We ran r²SCAN on heavily Si-doped GaN (P6₃mc) at a doping level of 6.1×10²⁰ cm⁻³ (1.39% of N replaced) (non-SOC calculation, ordered array of neutral impurities, host at its undoped r2SCAN lattice constants) (remark: not checked against measurements; one dopant per cell can't show mixed charge states) and found that its number of free charge carriers in the host bands per impurity atom is 0.00. We ran rev-vdW-DF2 on atomic bromine adsorbed as a layer on Al-terminated Al₃Ta(110) (1.4 nm² surface supercell) (remark: not checked against measurements; the surface itself rearranges; lies above a mixture of thinner and denser layers in rev-vdW-DF2) and found that its mean formation energy per adsorbate at 7.2 per nm², against Br₂(g) is -1.91 eV. When Li diffusion by exchange with a vacancy in copper dialuminide (space group I4/mcm, tetragonal) (on the Al sublattice, in a pair with one Al vacancy) is calculated with optB86b-vdW on r2SCAN geometries (remark: not checked against measurements), the Eb(solute–vacancy), with Eb > 0 for attraction is 0.53 eV. We ran r2SCAN+rVV10 on the etch step (*O)3SiF + Cl(g) → (*O)2SiClF + *O• (Cl• breaking the Si-O back bond, from the Si side) on F-terminated α-cristobalite SiO₂(101) (4.9 F nm⁻²) (1.63 nm² supercell) (remark: not checked against measurements; without the halogen atom's spin-orbit coupling) and found that its adsorption energy E_ads before reaction (negative = exothermic) is -0.22 eV and its product energy minus the sum of the isolated reactant energies is 0.94 eV.